Simulation summary

Compound & Space group & Case & Method & Remark & Surface formation energy [J m-2] \\
\hline
(1 0 0) RuCo$_2$Ni$_2$ surface & C2/m, No. 12 & film thickness 7.2 Å & AM05 & doubtful: it includes the strain energy of another functional's geometry & 2.95 \\
(0 1 0) Ta$_3$Mo surface & P2$_1$/m, No. 11 & film thickness 9.2 Å & r2SCAN & - & 2.68 \\